Simulation summary

We ran PBEsol on W at the fcc Ir Σ5 (310)[001] symmetric tilt GB (1 solute atom per 0.94 nm²) (remark: the same calculation in r2SCAN missed its lab check) and found that its segregation energy from a substitutional site in bulk Ir (negative if bound) (most stable site) is -0.31 eV.